Formula & Space group & Method & net magnetization [μ_B/atom] \\
\hline
Ni$_{3}$Cd$_{2}$S$_{2}$ & #166 & DFT-PBEsol & 0.00 \\
TaMnFeRu & F-43m & DFT-r2SCAN & 0.00 \\
Li$_{3}$IrPd$_{2}$ & #187 & DFT-r2SCAN & 0.00 \\
orthorhombic zinc monoantimonide & - & DFT-r2SCAN & 0.00 \\